Simulation summary

[r2SCAN meta-GGA] F-43m AlSb containing 2.7×10²⁰ cm⁻³ of S_Sb defects (1.56% of Sb sites), non-SOC calculation, ordered array of charge-neutral dopants, undoped r2SCAN+rVV10 cell parameters (remark: not checked against measurements; its carriers are neither clearly free nor bound): ΔE_VBM (doped minus undoped, host cores aligned) = -0.022 eV, Bloch character retained by the valence band edge = 97 %, sulfur character of the valence band edge = 0.2 %
[r2SCAN meta-GGA] MgZnO₂ (Pmc21) with 6.25% of the Zn sites occupied by Sb (1.3×10²¹ cm⁻³), ordered alloy, periodic neutral dopants, undoped r2SCAN lattice parameters, site sym. m, w/o SOC (remark: not checked against measurements; another form is close in energy, and other methods may prefer it): ΔE_VBM (doped minus undoped, host cores aligned) = -0.022 eV, Bloch character retained by the valence band edge = 83 %, antimony character of the valence band edge = 0.0 %, doping-induced conduction band edge shift (aligned at the host cores) = 0.341 eV, unfolded weight at the conduction band edge Ec = 75 %, fraction of the conduction band edge state on antimony = 9.1 %
[r2SCAN meta-GGA] C-substituted InAlP₂ (P-4m2, 6.25% of Al atoms replaced, dopant density 6.8×10²⁰ cm⁻³), ordered alloy, periodic neutral dopants, undoped r2SCAN lattice parameters, site sym. m, w/o SOC (remark: not checked against measurements; another form is close in energy, and other methods may prefer it): ΔE_VBM (doped minus undoped, host cores aligned) = 0.054 eV, Bloch character retained by the valence band edge = 77 %, carbon character of the valence band edge = 0.9 %, valence band edge spin splitting (minority minus majority) = 0.034 eV, doping-induced conduction band edge shift (aligned at the host cores) = 0.091 eV, unfolded weight at the conduction band edge Ec = 75 %
[HSE06 on r2SCAN geometries] heavily magnesium-doped GaSb (F-43m, 1.1×10²¹ dopant atoms/cm³ on 6.25% of the gallium sites), non-SOC calculation, ordered array of charge-neutral dopants, undoped r2SCAN+rVV10 cell parameters (remark: not checked against measurements): ΔE_VBM (doped minus undoped, host cores aligned) = 0.090 eV, Bloch character retained by the valence band edge = 98 %, magnesium character of the valence band edge = 0.5 %, doping-induced conduction band edge shift (aligned at the host cores) = 0.139 eV, unfolded weight at the conduction band edge Ec = 86 %, fraction of the conduction band edge state on magnesium = 0.2 %
[r2SCAN meta-GGA] hexagonal wurtzite CdSe (P6₃mc) containing 4.9×10²⁰ Al per cm³ on Cd sites, 2.78% of them, non-SOC calculation, ordered array of charge-neutral dopants, undoped r2SCAN+rVV10 cell parameters (remark: not checked against measurements): ΔE_VBM (doped minus undoped, host cores aligned) = -0.040 eV, Bloch character retained by the valence band edge = 93 %, aluminum character of the valence band edge = 0.1 %, doping-induced conduction band edge shift (aligned at the host cores) = -0.063 eV, unfolded weight at the conduction band edge Ec = 99 %, fraction of the conduction band edge state on aluminum = 1.4 %
[HSE06 on r2SCAN geometries] heavily aluminum-doped InP (F-43m, 1.2×10²¹ dopant atoms/cm³ on 6.25% of the indium sites), non-SOC calculation, ordered array of charge-neutral dopants, undoped r2SCAN+rVV10 cell parameters (remark: not checked against measurements): ΔE_VBM (doped minus undoped, host cores aligned) = -0.044 eV, Bloch character retained by the valence band edge = 97 %, aluminum character of the valence band edge = 0.6 %, doping-induced conduction band edge shift (aligned at the host cores) = 0.014 eV, unfolded weight at the conduction band edge Ec = 100 %, fraction of the conduction band edge state on aluminum = 1.7 %
[r2SCAN meta-GGA] heavily germanium-doped BP (F-43m, 2.7×10²¹ dopant atoms/cm³ on 6.25% of the boron sites), non-SOC calculation, ordered array of neutral impurities, host at its undoped r2SCAN lattice constants (remark: not checked against measurements): ΔE_VBM (doped minus undoped, host cores aligned) = -0.050 eV, Bloch character retained by the valence band edge = 97 %, germanium character of the valence band edge = 4.2 %, doping-induced conduction band edge shift (aligned at the host cores) = -0.230 eV, unfolded weight at the conduction band edge Ec = 93 %, fraction of the conduction band edge state on germanium = 8.4 %
[TASK on r2SCAN geometries] 3C-SiC (F-43m) with Mg on 6.25% of the C sites (3.0×10²¹ cm⁻³), periodic array of neutral dopants, at the undoped r2SCAN lattice, site symmetry 3m, no spin-orbit coupling (remark: not checked against measurements; another form is close in energy, and other methods may prefer it): ΔE_VBM (doped minus undoped, host cores aligned) = -0.342 eV, Bloch character retained by the valence band edge = 63 %, magnesium character of the valence band edge = 0.5 %
[TASK on r2SCAN geometries] hexagonal AlN (P63mc) in which S substitutes for 1.39% of the N (dopant concentration 6.7×10²⁰ cm⁻³), neutral dopant superlattice, lattice fixed at the undoped r2SCAN value, Cs site, without SOC (remark: not checked against measurements): ΔE_VBM (doped minus undoped, host cores aligned) = -0.016 eV, Bloch character retained by the valence band edge = 98 %, sulfur character of the valence band edge = 1.4 %, valence band edge spin splitting (minority minus majority) = 0.009 eV, doping-induced conduction band edge shift (aligned at the host cores) = 0.019 eV, unfolded weight at the conduction band edge Ec = 88 %
[LAK on r2SCAN geometries] F-43m ZnTe containing 5.6×10²⁰ cm⁻³ of Al_Zn defects (3.12% of Zn sites), non-SOC calculation, ordered array of charge-neutral dopants, undoped r2SCAN+rVV10 cell parameters (remark: not checked against measurements): ΔE_VBM (doped minus undoped, host cores aligned) = -0.052 eV, Bloch character retained by the valence band edge = 98 %, aluminum character of the valence band edge = 0.1 %, doping-induced conduction band edge shift (aligned at the host cores) = -0.086 eV, unfolded weight at the conduction band edge Ec = 87 %, fraction of the conduction band edge state on aluminum = 6.0 %
[TASK on r2SCAN geometries] Zn₂SnO₄ (P₄₁₂₂) with 1.56% of the O atoms replaced by Cl (7.7×10²⁰ cm⁻³), periodic array of neutral dopants, site beside 3 Zn and 1 Sn, at the undoped r2SCAN lattice, no spin-orbit coupling (remark: not checked against measurements): ΔE_VBM (doped minus undoped, host cores aligned) = -0.028 eV, Bloch character retained by the valence band edge = 96 %, chlorine character of the valence band edge = 0.2 %, doping-induced conduction band edge shift (aligned at the host cores) = -0.038 eV, unfolded weight at the conduction band edge Ec = 99 %, fraction of the conduction band edge state on chlorine = 0.8 %
[r2SCAN meta-GGA] InP (F-43m) with Ca on 6.25% of the In sites (1.2×10²¹ cm⁻³), periodic array of neutral dopants, at the undoped r2SCAN+rVV10 lattice, no spin-orbit coupling (remark: not checked against measurements): ΔE_VBM (doped minus undoped, host cores aligned) = 0.029 eV, Bloch character retained by the valence band edge = 94 %, calcium character of the valence band edge = 2.9 %, doping-induced conduction band edge shift (aligned at the host cores) = 0.192 eV, unfolded weight at the conduction band edge Ec = 90 %, fraction of the conduction band edge state on calcium = 0.2 %
[LAK on r2SCAN geometries] S-substituted GaAlAs₂ (P-4m2, 1.56% of As atoms replaced, dopant density 3.4×10²⁰ cm⁻³), periodically doped ordered alloy, neutral impurities, r2SCAN cell parameters from before doping, excluding SOC (remark: not checked against measurements): ΔE_VBM (doped minus undoped, host cores aligned) = -0.030 eV, Bloch character retained by the valence band edge = 98 %, sulfur character of the valence band edge = 0.4 %, doping-induced conduction band edge shift (aligned at the host cores) = -0.054 eV, unfolded weight at the conduction band edge Ec = 95 %, fraction of the conduction band edge state on sulfur = 2.1 %
[LAK on r2SCAN geometries] heavily mercury-doped GaAs (F-43m, 1.4×10²¹ dopant atoms/cm³ on 6.25% of the gallium sites), non-SOC calculation, ordered array of neutral impurities, host at its undoped r2SCAN lattice constants (remark: not checked against measurements): ΔE_VBM (doped minus undoped, host cores aligned) = 0.262 eV, Bloch character retained by the valence band edge = 85 %, mercury character of the valence band edge = 7.2 %, doping-induced conduction band edge shift (aligned at the host cores) = 0.077 eV, unfolded weight at the conduction band edge Ec = 97 %, fraction of the conduction band edge state on mercury = 1.5 %
[TASK on r2SCAN geometries] rutile GeO₂ (P42/mnm) with Sn at 2.08% of the Ge positions and a dopant density of 7.5 × 10²⁰ /cm³, non-SOC calculation, ordered array of neutral impurities, host at its undoped r2SCAN lattice constants (remark: not checked against measurements): ΔE_VBM (doped minus undoped, host cores aligned) = -0.008 eV, Bloch character retained by the valence band edge = 99 %, tin character of the valence band edge = 0.0 %, doping-induced conduction band edge shift (aligned at the host cores) = 0.042 eV, unfolded weight at the conduction band edge Ec = 100 %, fraction of the conduction band edge state on tin = 1.0 %
[LAK on r2SCAN geometries] zinc-blende SiC (3C, F-43m) with 3.12% V substitution on the Si sublattice (1.5×10²¹ dopants/cm³), periodic doping, neutral charge state, lattice vectors held at pristine r2SCAN values, -42m symmetry at the dopant, SOC off (remark: not checked against measurements; another form is close in energy, and other methods may prefer it): ΔE_VBM (doped minus undoped, host cores aligned) = -0.112 eV, Bloch character retained by the valence band edge = 94 %, vanadium character of the valence band edge = 2.6 %, valence band edge spin splitting (minority minus majority) = 0.008 eV, doping-induced conduction band edge shift (aligned at the host cores) = -0.035 eV, unfolded weight at the conduction band edge Ec = 88 %
[LAK on r2SCAN geometries] MgZnO₂:Sn (Pmc2₁, No. 26) with Sn substituting for 3.12% of the Mg (6.6×10²⁰ cm⁻³), periodically doped ordered alloy, neutral impurities, r2SCAN cell parameters from before doping, excluding SOC (remark: not checked against measurements): ΔE_VBM (doped minus undoped, host cores aligned) = -0.006 eV, Bloch character retained by the valence band edge = 95 %, tin character of the valence band edge = 0.0 %
[LAK on r2SCAN+rVV10 geometries] 2H-WSe2 (P63/mmc) with Cl on 1% of the Se sites (3.2×10²⁰ cm⁻³), bulk layered crystal, periodic array of neutral dopants, at the undoped r2SCAN+rVV10 lattice, no spin-orbit coupling (remark: not checked against measurements): ΔE_VBM (doped minus undoped, host cores aligned) = -0.015 eV, Bloch character retained by the valence band edge = 99 %, chlorine character of the valence band edge = 0.1 %, doping-induced conduction band edge shift (aligned at the host cores) = -0.043 eV, unfolded weight at the conduction band edge Ec = 93 %, fraction of the conduction band edge state on chlorine = 1.4 %
[HSE06 on r2SCAN+rVV10 geometries] 2H-MoS₂ (space group P63/mmc) doped with 2.3×10²¹ cm⁻³ tellurium occupying 6.25% of the sulfur sites, layered bulk crystal, periodic neutral dopants, pristine r2SCAN+rVV10 cell, no SOC (remark: not checked against measurements): ΔE_VBM (doped minus undoped, host cores aligned) = 0.068 eV, Bloch character retained by the valence band edge = 95 %, tellurium character of the valence band edge = 1.3 %, doping-induced conduction band edge shift (aligned at the host cores) = -0.067 eV, unfolded weight at the conduction band edge Ec = 95 %, fraction of the conduction band edge state on tellurium = 4.9 %
[LAK on r2SCAN geometries] F-43m GaAs containing 6.9×10²⁰ cm⁻³ of Ca_Ga defects (3.12% of Ga sites), non-SOC calculation, ordered array of neutral impurities, host at its undoped r2SCAN lattice constants (remark: not checked against measurements): ΔE_VBM (doped minus undoped, host cores aligned) = 0.068 eV, Bloch character retained by the valence band edge = 90 %, calcium character of the valence band edge = 2.9 %, doping-induced conduction band edge shift (aligned at the host cores) = 0.032 eV, unfolded weight at the conduction band edge Ec = 88 %, fraction of the conduction band edge state on calcium = 0.0 %
[TASK on r2SCAN geometries] InGaZnO4 (R3m) with Sb on 25% of the Ga sites (3.1×10²¹ cm⁻³), crystal with Ga and Zn in separate layers, periodic array of neutral dopants, at the undoped r2SCAN lattice, site symmetry m, no spin-orbit coupling (remark: not checked against measurements): ΔE_VBM (doped minus undoped, host cores aligned) = -0.028 eV, Bloch character retained by the valence band edge = 82 %, antimony character of the valence band edge = 1.6 %, doping-induced conduction band edge shift (aligned at the host cores) = 0.819 eV, unfolded weight at the conduction band edge Ec = 69 %, fraction of the conduction band edge state on antimony = 7.2 %
[LAK on r2SCAN geometries] titanium-doped rutile GeO₂ (P42/mnm), 4.17% Ge-site substitution, 1.5×10²¹ cm⁻³, non-SOC calculation, ordered array of neutral impurities, host at its undoped r2SCAN lattice constants (remark: not checked against measurements): ΔE_VBM (doped minus undoped, host cores aligned) = -0.005 eV, Bloch character retained by the valence band edge = 100 %, titanium character of the valence band edge = 0.1 %, doping-induced conduction band edge shift (aligned at the host cores) = 0.195 eV, unfolded weight at the conduction band edge Ec = 92 %, fraction of the conduction band edge state on titanium = 2.3 %
[r2SCAN meta-GGA] α-Ga₂O₃ (R-3c) with 1.56 % of the Ga atoms substituted by Zr, i.e. 6.5×10²⁰ Zr per cm³, non-SOC calculation, ordered array of neutral impurities, host at its undoped r2SCAN lattice constants (remark: not checked against measurements): ΔE_VBM (doped minus undoped, host cores aligned) = -0.029 eV, Bloch character retained by the valence band edge = 97 %, zirconium character of the valence band edge = 0.0 %, doping-induced conduction band edge shift (aligned at the host cores) = 0.030 eV, unfolded weight at the conduction band edge Ec = 98 %, fraction of the conduction band edge state on zirconium = 0.2 %
[LAK on r2SCAN geometries] F-43m GaP containing 7.7×10²⁰ cm⁻³ of O_P defects (3.12% of P sites), non-SOC calculation, ordered array of neutral impurities, host at its undoped r2SCAN lattice constants (remark: not checked against measurements): ΔE_VBM (doped minus undoped, host cores aligned) = -0.071 eV, Bloch character retained by the valence band edge = 94 %, oxygen character of the valence band edge = 1.0 %, doping-induced conduction band edge shift (aligned at the host cores) = 0.050 eV, unfolded weight at the conduction band edge Ec = 93 %, fraction of the conduction band edge state on oxygen = 0.2 %
[TASK on r2SCAN+rVV10 geometries] 2H-MoS₂ (space group P63/mmc) with Se replacing 1% of the S atoms (3.7×10²⁰ cm⁻³), layered bulk crystal, periodic neutral dopants, pristine r2SCAN+rVV10 cell, no SOC (remark: not checked against measurements): ΔE_VBM (doped minus undoped, host cores aligned) = 0.000 eV, Bloch character retained by the valence band edge = 100 %, selenium character of the valence band edge = 0.3 %, doping-induced conduction band edge shift (aligned at the host cores) = -0.005 eV, unfolded weight at the conduction band edge Ec = 100 %, fraction of the conduction band edge state on selenium = 0.4 %
[LAK on r2SCAN geometries] F-43m InAs containing 5.6×10²⁰ cm⁻³ of Hg_In defects (3.12% of In sites), non-SOC calculation, ordered array of charge-neutral dopants, undoped r2SCAN+rVV10 cell parameters (remark: not checked against measurements): ΔE_VBM (doped minus undoped, host cores aligned) = 0.116 eV, Bloch character retained by the valence band edge = 93 %, mercury character of the valence band edge = 3.9 %, doping-induced conduction band edge shift (aligned at the host cores) = 0.029 eV, unfolded weight at the conduction band edge Ec = 100 %, fraction of the conduction band edge state on mercury = 1.4 %
[TASK on r2SCAN geometries] BAs (F-43m) with Zn on 6.25% of the B sites (2.3×10²¹ cm⁻³), periodic array of neutral dopants, at the undoped r2SCAN lattice, no spin-orbit coupling (remark: not checked against measurements): ΔE_VBM (doped minus undoped, host cores aligned) = 0.398 eV, Bloch character retained by the valence band edge = 84 %, zinc character of the valence band edge = 7.2 %, doping-induced conduction band edge shift (aligned at the host cores) = 0.171 eV, unfolded weight at the conduction band edge Ec = 94 %, fraction of the conduction band edge state on zinc = 3.3 %
[r2SCAN meta-GGA] hexagonal ZnO (P63mc) in which S substitutes for 1.39% of the O (dopant concentration 5.9×10²⁰ cm⁻³), non-SOC calculation, ordered array of neutral impurities, host at its undoped r2SCAN lattice constants (remark: not checked against measurements): ΔE_VBM (doped minus undoped, host cores aligned) = 0.027 eV, Bloch character retained by the valence band edge = 96 %, sulfur character of the valence band edge = 3.3 %, doping-induced conduction band edge shift (aligned at the host cores) = 0.049 eV, unfolded weight at the conduction band edge Ec = 99 %, fraction of the conduction band edge state on sulfur = 0.7 %
[HSE06 on r2SCAN geometries] heavily phosphorus-doped ZnSe (F-43m, 1.4×10²¹ dopant atoms/cm³ on 6.25% of the selenium sites), non-SOC calculation, ordered array of neutral impurities, host at its undoped r2SCAN lattice constants (remark: not checked against measurements): ΔE_VBM (doped minus undoped, host cores aligned) = 0.214 eV, Bloch character retained by the valence band edge = 90 %, phosphorus character of the valence band edge = 12 %, doping-induced conduction band edge shift (aligned at the host cores) = 0.137 eV, unfolded weight at the conduction band edge Ec = 99 %, fraction of the conduction band edge state on phosphorus = 3.3 %
[TASK on r2SCAN+rVV10 geometries] 2H-MoS2 (P63/mmc) with Ta on 3.12% of the Mo sites (5.8×10²⁰ cm⁻³), bulk layered crystal, periodic array of neutral dopants, at the undoped r2SCAN+rVV10 lattice, no spin-orbit coupling (remark: not checked against measurements): ΔE_VBM (doped minus undoped, host cores aligned) = 0.067 eV, Bloch character retained by the valence band edge = 96 %, tantalum character of the valence band edge = 2.2 %, doping-induced conduction band edge shift (aligned at the host cores) = 0.023 eV, unfolded weight at the conduction band edge Ec = 96 %, fraction of the conduction band edge state on tantalum = 0.2 %
[r2SCAN meta-GGA] F-43m CdTe containing 2.3×10²⁰ cm⁻³ of I_Te defects (1.56% of Te sites), non-SOC calculation, ordered array of charge-neutral dopants, undoped r2SCAN+rVV10 cell parameters (remark: not checked against measurements): ΔE_VBM (doped minus undoped, host cores aligned) = -0.022 eV, Bloch character retained by the valence band edge = 97 %, iodine character of the valence band edge = 0.2 %, doping-induced conduction band edge shift (aligned at the host cores) = -0.029 eV, unfolded weight at the conduction band edge Ec = 100 %, fraction of the conduction band edge state on iodine = 0.5 %
[r2SCAN meta-GGA] F-43m AlSb containing 2.7×10²⁰ cm⁻³ of Zn_Al defects (1.56% of Al sites), non-SOC calculation, ordered array of charge-neutral dopants, undoped r2SCAN+rVV10 cell parameters (remark: not checked against measurements): ΔE_VBM (doped minus undoped, host cores aligned) = 0.057 eV, Bloch character retained by the valence band edge = 95 %, zinc character of the valence band edge = 1.2 %, doping-induced conduction band edge shift (aligned at the host cores) = 0.025 eV, unfolded weight at the conduction band edge Ec = 99 %, fraction of the conduction band edge state on zinc = 0.4 %